Compound & Method & Valence offset (film less substrate) [eV] & Conduction offset (film less substrate) [eV] \\
\hline
hexagonal MoS₂(0001)/cubic Ge(111) junction & r2SCAN+rVV10 with HSE06 band edges & -0.451 & 0.325 \\